Simulation summary

Tl2PbHfS4 (space group #15) (at 300 K) was studied in r2SCAN+rVV10, where its cubic forces at classical thermal displacements percent of harmonic equals 20, its four phonon percent of heat carrying phonons scattering equals 17 and its tunnelling percent of conductivity equals 22.
Within r2SCAN, α-Sm2S3 (at 600 K) is found to have a cubic forces at classical thermal displacements percent of harmonic of 22, a four phonon percent of heat carrying phonons scattering of 10 and a tunnelling percent of conductivity of 19.
Within r2SCAN+rVV10, Mg2P2Se6 (space group #148) (at 600 K) is found to have a cubic forces at classical thermal displacements percent of harmonic of 23, a four phonon percent of heat carrying phonons scattering of 14 and a tunnelling percent of conductivity of 6.
Y2MgTe4 (space group C2/m) (at 600 K) was studied in r2SCAN+rVV10, where its cubic forces at classical thermal displacements percent of harmonic equals 29, its four phonon percent of heat carrying phonons scattering equals 11 and its tunnelling percent of conductivity equals 12.
AgCr3O8 (space group #12) (at 600 K) was studied in r2SCAN+U, where its cubic forces at classical thermal displacements percent of harmonic equals 21, its four phonon percent of heat carrying phonons scattering equals 28 and its tunnelling percent of conductivity equals 33.
ZnS (space group #156) (at 600 K) was studied in r2SCAN, where its cubic forces at classical thermal displacements percent of harmonic equals 29, its four phonon percent of heat carrying phonons scattering equals 29 and its tunnelling percent of conductivity equals 3.
MnIn2SnO6 (space group #146) (at 300 K) was studied in r2SCAN+U, where its cubic forces at classical thermal displacements percent of harmonic equals 15, its four phonon percent of heat carrying phonons scattering equals 5 and its tunnelling percent of conductivity equals 3.
Within r2SCAN+rVV10, Ba3VS5 (space group #62) (at 300 K) is found to have a cubic forces at classical thermal displacements percent of harmonic of 19, a four phonon percent of heat carrying phonons scattering of 8 and a tunnelling percent of conductivity of 22.
BeSiAsP (space group Cc) (at 600 K) was studied in r2SCAN, where its cubic forces at classical thermal displacements percent of harmonic equals 20, its four phonon percent of heat carrying phonons scattering equals 11 and its tunnelling percent of conductivity equals 0.00.
Within r2SCAN+rVV10, Bi4Te3S3 (space group #160) (at 300 K) is found to have a cubic forces at classical thermal displacements percent of harmonic of 19, a four phonon percent of heat carrying phonons scattering of 10 and a tunnelling percent of conductivity of 12.
GaCrS3 (space group Pnma) (at 300 K) was studied in r2SCAN, where its cubic forces at classical thermal displacements percent of harmonic equals 16, its four phonon percent of heat carrying phonons scattering equals 5 and its tunnelling percent of conductivity equals 1.
La2O2S (space group P63/mmc) (at 300 K) was studied in r2SCAN, where its cubic forces at classical thermal displacements percent of harmonic equals 15, its four phonon percent of heat carrying phonons scattering equals 4 and its tunnelling percent of conductivity equals 2.